{"compound": "YPt4B", "space_group": "P6/mmm", "method": "DFT-r2SCAN", "net spin moment [μB/atom]": 0.0}
{"compound": "tetragonal intermetallic Pt2NiGa", "space_group": "P4/mmm, no. 123", "method": "DFT-r2SCAN", "crystal density [g/cm^3]": 15.66, "decomposition energy (negative if stable) [meV atom⁻¹]": -25, "cohesive energy [eV atom⁻¹]": 5.18, "DOS at EF [per eV per atom]": 0.43}